Calculated properties

When SiMe3(NMe2) adsorbed on bare anatase TiO2(101) (coverage 0.86 per nm², intact) is calculated with RPA+rSE@PBEsol//r2SCAN+rVV10 (remark: not checked against measurements), the adsorbate binding energy Eb (more negative = stronger binding) is -1.50 eV. We ran rev-vdW-DF2//r2SCAN+rVV10 on EtSH adsorbed on Si(100)-(2×1), with one OH and one H on each dimer, and every OH on the same side of the row (coverage 0.85 per nm², intact) (remark: not checked against measurements) and found that its adsorbate binding energy Eb (more negative = stronger binding) is -0.55 eV. We ran rev-vdW-DF2//r2SCAN+rVV10 on butanal adsorbed on amorphous Al2O3 with 7.2 OH per nm² (coverage 0.90 per nm², intact) (remark: not checked against measurements; one small patch, and a learned potential made the glass; the surface is metastable, as it has a lower form) and found that its adsorbate binding energy Eb (more negative = stronger binding) is -1.06 eV. When SiI2/NiSi(111) with mixed Ni/Si termination is calculated with r2SCAN+rVV10//rev-vdW-DF2 (remark: the same calculation in rev-vdW-DF2 missed its lab check; the surface itself rearranges; a bond is so stretched that an adsorbate may be little more than its pieces; some starts fell apart, so it may be short-lived), the adsorption energy ΔE_ads (exothermic negative) is -3.34 eV and the formation energy E_f with respect to gaseous HI, SiH4 and H2 is -3.15 eV. When C2H6/α-cristobalite SiO2(101), surface groups: 2.4 OSiMe3 nm⁻² + 2.4 OH nm⁻² (coverage 0.61 per nm², intact) is calculated with RPBE-D3//r2SCAN+rVV10 (remark: not checked against measurements; one of several forms of this termination), the adsorbate binding energy Eb (more negative = stronger binding) is -0.32 eV. We ran optB88-vdW//rev-vdW-DF2 on IrF5 adsorbed on Ir(211) (remark: the same calculation in rev-vdW-DF2 missed its lab check) and found that its adsorption energy ΔE_ads (exothermic negative) is -4.54 eV and its reaction energy of formation from solid iridium, gaseous HF and gaseous H2 is 1.41 eV. We ran rev-vdW-DF2 on Al(CH2CHCH2)(N(CH3)2)2 on the Al/Rh-terminated RhAl(110) surface (remark: this method missed its lab check) and found that its adsorption energy ΔE_ads (exothermic negative) is -3.21 eV and its energy of formation from Al(s), CH4(g), NH3(g) and H2(g) is 3.45 eV. We ran RPBE-D3//r2SCAN+rVV10 on Ta(NMe2)5 adsorbed on bare monoclinic HfO2(-111) (coverage 0.76 per nm², intact) (remark: not checked against measurements; partly dissociated, with a bond stretched by over 18%) and found that its adsorbate binding energy Eb (more negative = stronger binding) is -1.98 eV. When SiHCl3 adsorbed on bare TiN(100) (coverage 0.86 per nm², intact) is calculated with rev-vdW-DF2 (remark: the same calculation in r2SCAN+rVV10 missed its lab check; at best metastable, as a reacted form is lower in r2SCAN+rVV10), the adsorbate binding energy Eb (more negative = stronger binding) is -1.68 eV. When Ta(NtBu)(NEt2)3 adsorbed on Ru(0001), with a full layer of H in fcc hollows (coverage 0.63 per nm², intact) is calculated with r2SCAN+rVV10 (remark: not checked against measurements; at best metastable, as a reacted form is lower in r2SCAN+rVV10), the adsorbate binding energy Eb (more negative = stronger binding) is -1.29 eV. When MoO2F adsorbed on Mo(110) precovered with 10.7 O per nm² (1.12 nm² cell) is calculated with RPBE//rev-vdW-DF2 (remark: the same calculation in rev-vdW-DF2 missed its lab check on clean surfaces; the layer rearranges into a higher form than its reference, and a lower one may exist; the layer has a lower arrangement that the search missed), the adsorption energy ΔE_ads (exothermic negative) is -2.43 eV and the adsorption energy relative to that on the clean surface (positive = destabilized) is 1.39 eV. When Ge(100)-(2×1) with one H on each dimer atom and adsorbed B2H6 (coverage 0.78 per nm², intact) is calculated with rev-vdW-DF2//r2SCAN+rVV10 (remark: not checked against measurements), the adsorbate binding energy Eb (more negative = stronger binding) is -0.20 eV. We ran RPBE-D3//r2SCAN+rVV10 on 1,2,4-triazole adsorbed on β-Si3N4(0001) with 6.0 F and 6.0 NH per nm² (coverage 0.67 per nm², intact) (remark: not checked against measurements) and found that its adsorbate binding energy Eb (more negative = stronger binding) is -0.49 eV. We ran rev-vdW-DF2 on the SiBr3CH3–MoSi2(110) adsorption system (tetragonal substrate, molybdenum/silicon surface termination) (remark: this method missed its lab check) and found that its adsorption energy ΔE_ads (exothermic negative) is -2.29 eV and its formation energy referenced to gas-phase CH4, SiH4, HBr and H2 is -4.54 eV. We ran optB88-vdW//rev-vdW-DF2 on Al(C2H5)3 adsorbed on Al/Ni-terminated NiAl(110) precovered with 2.1 CH2CHCH2 per nm² (0.94 nm² cell) (remark: the same calculation in rev-vdW-DF2 missed its lab check on clean surfaces) and found that its adsorption energy ΔE_ads (exothermic negative) is -1.25 eV and its adsorption energy relative to that on the clean surface (positive = destabilized) is 0.00 eV. When Ru(EtCp)2 adsorbed on bare Ni(111) (coverage 1.20 per nm², intact) is calculated with r2SCAN+rVV10 (remark: this method missed its lab check; partly dissociated, with a bond stretched by over 18%), the adsorbate binding energy Eb (more negative = stronger binding) is -1.44 eV. When CH3CHCH2 on the Al-terminated (110) surface of Al3Ti is calculated with r2SCAN+rVV10//rev-vdW-DF2 (remark: the same calculation in rev-vdW-DF2 missed its lab check), the adsorption energy ΔE_ads (exothermic negative) is -0.43 eV and the formation energy relative to CH4(g) and H2(g) is 2.74 eV. We ran RPA+rSE@PBEsol//r2SCAN+rVV10 on SiH2Cl2/m-ZrO2(-111) (clean surface) (coverage 0.75 per nm², intact) (remark: not checked against measurements; at best metastable, as a reacted form is lower in r2SCAN+rVV10) and found that its adsorbate binding energy Eb (more negative = stronger binding) is -1.41 eV. We ran r2SCAN+rVV10 in VASP on CF2/fluorinated β-Ga2O3(010) (F_t 2.9 nm⁻², F_br 8.7 nm⁻²) (coverage 0.73 per nm², intact) (remark: not checked against measurements; the surface is metastable, as it has a lower form; a bond of the surface opens) and found that its adsorbate binding energy Eb (more negative = stronger binding) is -1.92 eV. We ran optB88-vdW//rev-vdW-DF2 on HCN adsorbed on Co/Si-terminated CoSi2(110) (remark: the same calculation in rev-vdW-DF2 missed its lab check) and found that its adsorption energy ΔE_ads (exothermic negative) is -1.39 eV and its formation energy E_f with respect to gaseous CH4, NH3 and H2 is 1.71 eV. We ran rev-vdW-DF2//r2SCAN+rVV10 on HfCl4 adsorbed on a free monolayer of MoS2 (coverage 0.72 per nm², intact) (remark: not checked against measurements) and found that its adsorbate binding energy Eb (more negative = stronger binding) is -0.42 eV. When TiCl4 adsorbed on hydroxylated wurtzite ZnO(10-10), with 3.0 terminal OH, 3.0 bridging OH and 3.0 H2O per nm² (coverage 0.75 per nm², intact) is calculated with ωB97M-V//r2SCAN+rVV10 (remark: not checked against measurements; partly dissociated, with a bond stretched by over 18%; a bond of the surface opens), the adsorbate binding energy Eb (more negative = stronger binding) is -2.19 eV. When AlCl3 over fluorinated c-Y2O3(111) (bixbyite, 3.1 F_br per nm²) (coverage 0.52 per nm², intact) is calculated with RPA+rSE@PBEsol//r2SCAN+rVV10 (remark: not checked against measurements; counts from the monomer, though the vapour can be largely dimers), the adsorbate binding energy Eb (more negative = stronger binding) is -3.46 eV. When RuCp2 adsorbed on bare RuAl(110) (coverage 1.00 per nm², intact) is calculated with vdW-DF2 (remark: the same calculation in r2SCAN+rVV10 missed its lab check; at best metastable, as a reacted form is lower in r2SCAN+rVV10), the adsorbate binding energy Eb (more negative = stronger binding) is -0.50 eV.